Computed values

Compound & Symmetry & Case & Method & Electron affinity [eV] \\
\hline
Na5BrI4 & I4/mmm, no. 139 & (110) surface plane, film 12.7 angstroms in thickness & DFT-HSE06 & 1.92 \\